First-principles data

rhombohedral Ag4 Br5 Cu1 (space group R3m) | DFT (r2SCAN) | mh* (harmonic average over directions): 1.107 m_0
triclinic C₄H₆N₄O₃Se₂ (space group P1̄), (100) biaxial strain, ε = -1.6% | r2SCAN+D3(BJ) (remark: doubtful) | mh* (harmonic average over directions): 5.705 m_0
trigonal H2 O6 P2 Zr1 (space group P3̄m1), (0001) biaxial strain, ε = +0.8% | r2SCAN+D3(BJ) | mh* (harmonic average over directions): 1.861 m_0 | total energy per atom referenced to zero strain: 0.995 meV atom⁻¹ | average in-plane stress (tensile positive): 1.665 GPa
triclinic C₁₈H₁₂P₄ (space group P1̄), at 2 GPa | r2SCAN+D3(BJ) | mh* (harmonic average over directions): 0.558 m_0
rhombohedral B2 Ga1 O6 Y1 (space group R3̄) | DFT-LDA | mh* (harmonic average over directions): 2.253 m_0
β-TaNO (space group P2₁/c), at 15 GPa | DFT (PBEsol) | mh* (harmonic average over directions): 1.305 m_0
Ba2SrMoO6 (space group Fm-3m) | DFT-LDA (remark: doubtful) | mh* (harmonic average over directions): 1.738 m_0
tetragonal Be1 In2 N4 Si1 (space group I4̄2m) | DFT-LDA | mh* (harmonic average over directions): 0.402 m_0